According to r2SCAN, CuAu-ordered GaAlN$_{2}$ in P$\bar{4}$m2 has an energy of mixing from GaN and AlN in the F-43m structure of 0.542 meV/atom.